Computed values

Q: What does BEEF-vdW on rescaled rev-vdW-DF2 geometries give for As in place of one Ti atom 0.2 Å below the TiN(100) surface (structural relaxation displaces arsenic from the site) (remark: the same calculation in rev-vdW-DF2 missed its lab check on pure metals; run without spin, though it may be magnetic)?
A: The substitutional impurity formation energy (μ_As set by gaseous AsH3 minus 3/2 H2, μ_Ti by bulk solid Ti) is 3.27 eV and the impurity segregation energy, E(this site) − E(same site type 4.2 Å deep) is -2.65 eV.

Task: estimate the BEEF-vdW on rescaled rev-vdW-DF2 geometries result for substitutional Al at the Si site 1.6 Å below the Ni/Si-terminated NiSi(010) surface (indexed with b < a < c) (remark: the same calculation in rev-vdW-DF2 missed its lab check on pure metals).
Answer: ΔE_sub (Al from Al(s), Si to Si(s)) -0.02 eV and impurity segregation energy, E(this site) − E(same site type 5.0 Å deep) 0.03 eV